Simulation summary

DFT-r2SCAN run on Ge2Bi2Se5 (space group Cm) finished: mean interatomic distance between bismuth and its 6 nearest neighbouring atoms = 2.950 Å
DFT-r2SCAN run on Sc8P2As2Bi3Sb (space group C2/m) finished: mean interatomic distance between bismuth and its 6 nearest neighbouring atoms = 2.949 Å, mean interatomic distance between antimony and its 6 nearest neighbouring atoms = 2.831 Å